PBEsol on HSE06 geometries run on wurtzite GaN, Ca dopant on a Ga site paired with a Mg dopant on a Ga site, charge 0, spin 1, about C1 symmetry, nucleus: Ga with 4 N at 1.93 to 1.95 Å, 5.38 Å from the atom with the most spin (remark: the isotropic part lacks core polarization) finished: isotropic hyperfine parameter a(⁶⁹Ga) = -25.6 MHz, anisotropic part (A∥ − a_iso)/2 of the ⁶⁹Ga hyperfine interaction = 1.11 MHz
HSE run on 3C-GaP, Tc dopant on a Ga site, charge -1, spin 1/2, about C3v symmetry, nucleus: Ga with 4 P at 2.34 to 2.37 Å, 3.93 Å from the atom with the most spin, mean of 3 alike (remark: the isotropic part lacks core polarization) finished: isotropic hyperfine parameter a(⁶⁹Ga) = 242 MHz, anisotropic part (A∥ − a_iso)/2 of the ⁶⁹Ga hyperfine interaction = 7.17 MHz
HSE run on zinc-blende GaAs, Zr dopant on a Ga site, charge 0, spin 1/2, about D2 symmetry, nucleus: Ga with 4 As at 2.44 to 2.46 Å, 4.06 Å from the atom with the most spin, mean of 4 alike (remark: the isotropic part lacks core polarization) finished: isotropic hyperfine parameter a(⁶⁹Ga) = 136 MHz, anisotropic part (A∥ − a_iso)/2 of the ⁶⁹Ga hyperfine interaction = 3.18 MHz
r2SCAN on HSE06 geometries run on monoclinic Ga2O3, C dopant on an O site paired with a S dopant on an O site, charge +1, spin 1/2, on the O site with 3 Ga at a mean 1.91 Å and the O site with 3 Ga at a mean 1.91 Å, about C1 symmetry, nucleus: Ga with 5 O at 1.92 to 2.02 Å, 2.64 Å from the atom with the most spin (remark: this charge is never the stable one; the isotropic part lacks core polarization; in a test radical the isotropic part was over 25% off the all-electron value) finished: isotropic hyperfine parameter a(⁶⁹Ga) = 37.8 MHz, anisotropic part (A∥ − a_iso)/2 of the ⁶⁹Ga hyperfine interaction = 7.19 MHz
HSE run on InGaZnO4 [P2/m], W dopant on an In site paired with Zn on the Ga site, Ga and Zn ordered in rows, charge 0, spin 1, on the In site with 6 O at a mean 2.19 Å, about Cs symmetry, nucleus: Ga with 5 O at 1.86 to 2.16 Å, 3.6 Å from the atom with the most spin (remark: sensitive to the k-mesh; rough, as it's sensitive to the k-mesh; the isotropic part lacks core polarization) finished: isotropic hyperfine parameter a(⁶⁹Ga) = 12.2 MHz, anisotropic part (A∥ − a_iso)/2 of the ⁶⁹Ga hyperfine interaction = 0.64 MHz